Simulation summary

[ωB97X-D3(BJ)] gaseous SOF4⁺, doublet, cation of: thionyl tetrafluoride: maximum F-S-O angle = 125 degrees